Rb2CrCl4 (Cmce): calculated and measured properties

Curie-Weiss temperature
- calculated, r²SCAN+rVV10 fit to orders: 491 K
- lab: 92 K (orthorhombically distorted K2NiF4 type)

Curie temperature
- calculated, r²SCAN+rVV10 fit to orders, Monte Carlo: 207 K
- lab: 52.4 K (orthorhombically distorted K2NiF4 type)